Simulation summary

When an O dangling bond (backed by one Si) with added H near the interface of amorphous SiO2 on monolayer MoS2 (0.8 Å into the amorphous SiO2 from interface 2) is calculated with r²SCAN+rVV10 (remark: one site in one model; includes a wider rearrangement of the stack; a lower structure may be missing; the same calculation in HSE06 missed its lab check), the binding energy (positive if bound) relative to interstitial H 5.1 Å into the amorphous SiO2 (Fermi level at the VBM of monolayer MoS2) is 2.28 eV.